Q: What does PBEsol give for a neutral S vacancy (V$_{\mathrm{S}}$) in PbCd$_{2}$STe$_{2}$ in P3m1 (24-atom cell, from the pure elements)?
A: The E$_{f}$ is 1.70 eV.

Q: What does LDA give for a neutral Ca interstitial in CaAu6Ge2 in P4/mmm (36-atom cell, from the pure elements) (remark: doubtful: it includes the strain energy of another functional's geometry)?
A: The E$_{f}$ is -0.83 eV.

Task: estimate the r2SCAN result for a neutral F vacancy (V$_{\mathrm{F}}$) in CaYSe$_{2}$F in P4/nmm (30-atom cell, from the pure elements).
Answer: E$_{f}$ 4.93 eV

Q: What does HSE06 give for a neutral Ni vacancy in Sr3Ni4Sb4 in I-42m (33-atom cell, from the pure elements) (remark: doubtful: it includes the strain energy of another functional's geometry)?
A: The E$_{f}$ is 0.68 eV.

Q: What does SCAN+rVV10 give for a neutral Sb vacancy in tetragonal Na3SbS4 in P-421c (32-atom cell, from the pure elements) (remark: doubtful: it includes the strain energy of another functional's geometry)?
A: The E$_{f}$ is 6.04 eV.

Task: estimate the BLYP result for a neutral Te vacancy (V$_{\mathrm{Te}}$) in K$_{2}$ZnTe$_{2}$ in C2/c (30-atom cell, from the pure elements) (remark: doubtful: it includes the strain energy of another functional's geometry).
Answer: E$_{f}$ 2.24 eV

Q: What does rev-vdW-DF2 give for a neutral Rh vacancy (site 1 of 2) in Rh4PtAl5 in P4/mmm (40-atom cell, from the pure elements) (remark: doubtful: it includes the strain energy of another functional's geometry)?
A: The E$_{f}$ is 1.82 eV.

Task: estimate the HSE06 result for neutral Ta on the Ti site (Ta$_{\mathrm{Ti}}$) in TiTaO$_{4}$ in P2$_{1}$/c (36-atom cell, from the pure elements) (remark: doubtful: it includes the strain energy of another functional's geometry).
Answer: E$_{f}$ 2.95 eV

Task: estimate the PBEsol result for a neutral Nb vacancy (V$_{\mathrm{Nb}}$) in NbRuCoNi in Pmmm (32-atom cell, from the pure elements).
Answer: E$_{f}$ 4.21 eV

Task: estimate the MACE-MPA-0 (machine-learned potential) result for neutral As on the P site (As$_{\mathrm{P}}$) (site 4 of 5) in In$_{3}$Al$_{3}$P$_{5}$As in Pmm2 (24-atom cell, from the pure elements).
Answer: E$_{f}$ 0.16 eV

Q: What does MACE-MPA-0 (machine-learned potential) give for neutral interstitial O (O$_{\mathrm{i}}$) in Na$_{2}$AgCl$_{3}$ in I4/mmm (30-atom cell, from the pure elements)?
A: The E$_{f}$ is 0.98 eV.

Q: What does OFR2 give for neutral interstitial B (B$_{\mathrm{i}}$) in Al$_{5}$Ge in Cmmm (36-atom cell, Ge-rich) (remark: doubtful: it includes the strain energy of another functional's geometry)?
A: The E$_{f}$ is 0.96 eV.

Task: estimate the r2SCAN result for a neutral Co vacancy (V$_{\mathrm{Co}}$) in CoPt$_{2}$Ni in Pmm2 (32-atom cell, from the pure elements).
Answer: E$_{f}$ 1.41 eV

Task: estimate the optPBE-vdW result for neutral Ga on the Y site (Ga$_{\mathrm{Y}}$) in Y$_{2}$Cu$_{4}$GaAl$_{3}$ in P-4m2 (30-atom cell, from the pure elements) (remark: doubtful: it includes the strain energy of another functional's geometry).
Answer: E$_{f}$ 3.11 eV

Q: What does r2SCAN give for a neutral H interstitial in YRuP in P-62m (27-atom cell, from the pure elements)?
A: The E$_{f}$ is 0.23 eV.

Q: What does HSE06 give for a neutral O vacancy (V$_{\mathrm{O}}$) in La$_{5}$B$_{2}$N$_{4}$O$_{2}$ in P-1 (26-atom cell, from the pure elements) (remark: doubtful: it includes the strain energy of another functional's geometry)?
A: The E$_{f}$ is 6.13 eV.

Task: estimate the MACE-MPA-0 (machine-learned potential) result for a neutral Zn vacancy (V$_{\mathrm{Zn}}$) (site 1 of 2) in Mg$_{3}$Cd$_{2}$Zn$_{2}$O$_{7}$ in Cm (42-atom cell, from the pure elements).
Answer: E$_{f}$ 4.60 eV

Task: estimate the LDA result for a neutral Sc vacancy (10-fold site) in Sc2CoSi2 in C2/m (30-atom cell, from the pure elements) (remark: doubtful: it includes the strain energy of another functional's geometry).
Answer: E$_{f}$ 4.06 eV

Q: What does MACE-MPA-0 (machine-learned potential) give for neutral Cu on the In site (Cu$_{\mathrm{In}}$) in ScCu$_{2}$InO$_{4}$ in R-3m (32-atom cell, from the pure elements)?
A: The E$_{f}$ is 2.96 eV.

Task: estimate the PBEsol result for a neutral Ba vacancy (V$_{\mathrm{Ba}}$) (site 2 of 2) in Ba$_{3}$Ti$_{2}$PbO$_{9}$ in Amm2 (30-atom cell, from the pure elements).
Answer: E$_{f}$ 9.44 eV

Task: estimate the r2SCAN result for a neutral Pd interstitial in LaPd6Bi in P4/mmm (32-atom cell, from the pure elements).
Answer: E$_{f}$ 0.72 eV

Q: What does r2SCAN give for a neutral O vacancy (V$_{\mathrm{O}}$) (4-fold site) in antarcticite (CaH$_{12}$O$_{6}$Cl$_{2}$) (42-atom cell, from the pure elements)?
A: The E$_{f}$ is 3.52 eV.

Q: What does PBEsol give for neutral interstitial O (O$_{\mathrm{i}}$) in iron(II) diphosphate in P2$_{1}$/c (44-atom cell, from the pure elements)?
A: The E$_{f}$ is -0.69 eV.

Q: What does HSE06 give for neutral Pt on the Al site (Pt$_{\mathrm{Al}}$) in PtAlO$_{4}$ in I4$_{1}$md (24-atom cell, from the pure elements) (remark: doubtful: it includes the strain energy of another functional's geometry)?
A: The E$_{f}$ is 5.36 eV.